Calculated properties

At the harmonic transition-state theory on rev-vdW-DF2 level, the dissociation of adsorbed SiCl₃CH₃ into adsorbed CH₃ and SiCl₃ on Si-terminated C49 TiSi₂(021) (lattice parameters a < c < b) (remark: this method missed its lab check on barriers) shows a log10 k_fwd (s⁻¹) at 200 °C of -5.7, a log10 k_fwd (s⁻¹) at 300 °C of -2.6, a log10 k_fwd (s⁻¹) at 400 °C of -0.4, a log10 of the reverse reaction rate per site in s⁻¹ at unit coverages and 300 °C of -8.3 and a log10 of the reaction probability per incident gas molecule at 300 °C of -15.7.

According to harmonic transition-state theory on rev-vdW-DF2, the elementary step Si₂H₆_ad → 2 SiH₃_ad on Mo(110) with an O precoverage of 8.0 × 10¹⁴ atoms/cm² (1.12 nm² cell) (remark: this method missed its lab check on clean surfaces' barriers; the layer rearranges into a higher form than its reference, and a lower one may exist; an adsorbate has partly split; an adsorbed state may be short-lived; it may split as it lands) has a log10 k_fwd (s⁻¹) at 200 °C of 7.0, a log10 k_fwd (s⁻¹) at 300 °C of 8.1 and a log10 k_fwd (s⁻¹) at 400 °C of 8.8.

According to harmonic transition-state theory on RPBE//rev-vdW-DF2, the splitting of surface-bound Ta(CH₃O)(NH₃) into surface-bound Ta(NH₃) and CH₃O on the nitrogen-terminated (101̄1) face of the epsilon phase of TaN has a log10 k_fwd (s⁻¹) at 200 °C of -3.4, a log10 k_fwd (s⁻¹) at 300 °C of -0.8, a log10 k_fwd (s⁻¹) at 400 °C of 1.0 and a log10 of the reverse reaction rate per site in s⁻¹ at unit coverages and 300 °C of 2.7.

According to harmonic transition-state theory on RPBE//rev-vdW-DF2, the reaction Me-amd* + HI* → HMe-amd* + I* on Cu(111) (HMe-amd: N,N'-dimethylacetamidine, Me-amd: N,N'-dimethylacetamidinate) (remark: probably too high; no saddle, as the path falls straight to the products) has a log10 of the site-normalized forward rate constant in s⁻¹ at unit coverages, 200 °C of 12.8, a log10 of the site-normalized forward rate constant in s⁻¹ at unit coverages, 300 °C of 12.7, a log10 of the site-normalized forward rate constant in s⁻¹ at unit coverages, 400 °C of 12.7 and a log10 of the reverse reaction rate per site in s⁻¹ at unit coverages and 300 °C of 0.0.